Computed values

We ran DFT (PBE) on CoMnP (Pnma, No. 62) and found that its density is 7.11 g/cm³, its energy above competing phases is -77 meV/atom, its cohesive energy is 4.77 eV/atom and its states at Fermi level is 0.28 per eV per atom.

We ran DFT (PBE) on Fe3Mo2Nb2 (P6/mmm, No. 191) and found that its density is 9.11 g/cm³, its energy above competing phases is 19 meV/atom, its cohesive energy is 6.00 eV/atom and its states at Fermi level is 1.08 per eV per atom.

We ran r2SCAN meta-GGA on BiRhCa (P-62m, No. 189) and found that its density is 8.58 g/cm³, its energy above competing phases is 31 meV/atom, its cohesive energy is 3.89 eV/atom and its states at Fermi level is 0.47 per eV per atom.

We ran r2SCAN meta-GGA on V3BC (P21/m, No. 11) and found that its density is 5.77 g/cm³, its energy above competing phases is 32 meV/atom, its cohesive energy is 6.24 eV/atom and its states at Fermi level is 0.32 per eV per atom.